[r2SCAN+rVV10] Ba3(O2)7 in C2/m, #12, face: (2 2 -1) (remark: with most of the surface rearranged): dominant facet family's share of the equilibrium crystal shape (ECS) area = 57 %, elongation of the Wulff shape = 1.03, Wadell sphericity of the Wulff polyhedron = 0.76
[r²SCAN] Bi2Zr6O15 in Pc, #7: dominant facet family's share of the equilibrium crystal shape (ECS) area = 63 %, elongation of the Wulff shape = 1.04
[r2SCAN+rVV10] RbKCuVSe4 in C2: dominant facet family's share of the equilibrium crystal shape (ECS) area = 42 %
[r²SCAN] RbCu2Ga3O6 in R-3m, #166 (remark: with most of the surface rearranged): dominant facet family's share of the equilibrium crystal shape (ECS) area = 71 %, flatness of the Wulff construction = 1, elongation of the Wulff shape = 1.07, Wadell sphericity of the Wulff polyhedron = 0.85
[r2SCAN+U] Ba2NiTiO6 in P-3m1, #164: dominant facet family's share of the equilibrium crystal shape (ECS) area = 66 %, flatness of the Wulff construction = 1, Wadell sphericity of the Wulff polyhedron = 0.86
[r²SCAN] Sc8InSe6S6 in P-3m1, #164: dominant facet family's share of the equilibrium crystal shape (ECS) area = 80 %, flatness of the Wulff construction = 8.62, elongation of the Wulff shape = 1
[r²SCAN] Ti4C3Bi in P2_1/m, #11: dominant facet family's share of the equilibrium crystal shape (ECS) area = 90 %
[r2SCAN+rVV10] Sc6Sb5Se in C2/m, #12 (remark: 100% if the elements aren't told apart): dominant facet family's share of the equilibrium crystal shape (ECS) area = 67 %
[r²SCAN] Rb7Bi6ScHf2O18 in P-31m: dominant facet family's share of the equilibrium crystal shape (ECS) area = 60 %, elongation of the Wulff shape = 1, E_f of a 5 nm nanoparticle = -1.926 eV/atom
[r²SCAN] ordered Cs0.25K0.75MgF3 in Cmcm, #63: dominant facet family's share of the equilibrium crystal shape (ECS) area = 77 %, flatness of the Wulff construction = 6.56, elongation of the Wulff shape = 1.03, Wadell sphericity of the Wulff polyhedron = 0.53, E_f of a 5 nm nanoparticle = -3.507 eV/atom
[r²SCAN] KZr10O2N9 in P-3m1, #164: dominant facet family's share of the equilibrium crystal shape (ECS) area = 57 %, E_f of a 5 nm nanoparticle = -1.943 eV/atom, Wadell sphericity of the Wulff polyhedron = 0.75
[r2SCAN+U] LiCuO2 in C2/c: dominant facet family's share of the equilibrium crystal shape (ECS) area = 41 %, flatness of the Wulff construction = 2.22
[r2SCAN+U] Na2Ni7O14 in R-3, #148 (remark: with most of the surface rearranged): dominant facet family's share of the equilibrium crystal shape (ECS) area = 56 %, elongation of the Wulff shape = 1
[r²SCAN] Sc6GeS5 in C2/m (remark: 100% if the elements aren't told apart): dominant facet family's share of the equilibrium crystal shape (ECS) area = 67 %